Calculations on Pna21 ZnGeN2(100) on P63/mmc BN(0001) with r2SCAN+rVV10 with HSE06 band edges yield a band offset VBM(film) − VBM(substrate) of 0.121 eV and a band offset CBM(film) − CBM(substrate) of -2.13 eV.
With r2SCAN+rVV10, we obtain for Ag(111) on a TaN-terminated Ta₂N(112̄1) (ε-Fe2N type) substrate a work of separation W_sep of 2.52 J m-2, a W_ad (capped at 2γ_metal) of 2.48 J m-2, a contact angle (CA) of 0 ° and an interface distance d_int of 2.37 Å.
With r2SCAN+rVV10 with HSE06 band edges, we obtain for F4̄3m ZnTe(110) deposited on P2₁/m PbTi₃O₇(100) a band offset VBM(film) − VBM(substrate) of 1.14 eV and a band offset CBM(film) − CBM(substrate) of -0.111 eV.
With r2SCAN+rVV10 with HSE06 band edges, we obtain for Fm3̄m Mg₂Si(111) deposited on I4₁/a CaZnF₄(001) a band offset VBM(film) − VBM(substrate) of 6.73 eV and a band offset CBM(film) − CBM(substrate) of -0.560 eV.
With r2SCAN, we obtain for B₀.₈Sr₀.₂O₁.₄ on a 4H-SiC substrate (remark: a learned potential made the glass) a gate insulator density ρ_ins of 2.36 g cm⁻³ and an optical dielectric constant of the insulator of 2.21.
Calculations on Immm LiC(101) on 4H SiC(101̄0) with r2SCAN+rVV10 yield a work of separation W_sep of 1.26 J m-2, a shortest distance across the interface of 1.38 Å and an interface dipole of -2.06 eV.
Calculations on the BaTi₀.₅Hf₀.₅O₃/BaSn₀.₅Hf₀.₅O₃ heterojunction (substrate: Ba₀.₅Pb₀.₅Hf₀.₅Ti₀.₅O₃(001)) with a dielectric-dependent hybrid+SOC yield a band offset VBM(first layer) − VBM(second layer) of 0.495 eV, a calculated energy gap of the first layer of 4.24 eV and a calculated energy gap of the second layer of 6.88 eV.
Calculations on I4̄ ZnAl₂Te₄(100) deposited on Pm3̄m BaSnO₃(110), lattice match 3 with r2SCAN+rVV10 with HSE06 band edges yield a band offset VBM(film) − VBM(substrate) of 1.52 eV and a band offset CBM(film) − CBM(substrate) of 1.13 eV.
Calculations on I4mm Pb₂ZrTiO₆(100) [perovskite (110)] deposited on Pna2₁ BiInO₃(100) with r2SCAN+rVV10 with HSE06 band edges yield a band offset VBM(film) − VBM(substrate) of 0.170 eV.
Calculations on P-3m1 La2O3(0001) on Pa-3 SrN2O6(111) with r2SCAN+rVV10 yield a work of separation W_sep of 0.662 J m-2, a shortest distance across the interface of 2.48 Å and an interface dipole of -1.85 eV.
With r2SCAN+rVV10, we obtain for I4/mmm Ba2ZrS4(110) on Cmc21 Cs2Se3(110) a work of separation W_sep of 0.369 J m-2, a shortest distance across the interface of 2.97 Å and an interface dipole of 0.953 eV.
With r2SCAN+rVV10 with HSE06 band edges, we obtain for P6₃/mmc Hf(101̄0) on top of Pmn2₁ Cu₂ZnSiS₄(110) (remark: this method failed a lab check: a barrier's change between two metals on one substrate) an n-type Schottky barrier of 1.07 eV and a p-type Schottky barrier of 1.63 eV.
With r2SCAN+rVV10, we obtain for P6₃/mmc Sr(101̄0) on F4̄3m InP(111)A, lattice match 2 a shortest distance across the interface of 2.72 Å and an interface dipole of -2.23 eV.
Calculations on P4₂/mnm GeO₂(110) on R3̄m SrCN₂(112̄0) with r2SCAN+rVV10 yield a work of separation W_sep of 1.49 J m-2, a shortest distance across the interface of 1.90 Å and an interface dipole of 3.84 eV.
Calculations on Fm3̄m MgSe(100) deposited on Fd3̄m Ge(100), lattice match 3 with r2SCAN+rVV10 with HSE06 band edges yield a band offset VBM(film) − VBM(substrate) of -2.05 eV and a band offset CBM(film) − CBM(substrate) of -0.188 eV.
With r2SCAN+rVV10 with HSE06 band edges, we obtain for the single-layer GaTe/Ag(111) interface (remark: this method failed a lab check: a barrier's change between two contacts, against spectra) an n-type Schottky barrier of 0.449 eV and a p-type Schottky barrier of 1.67 eV.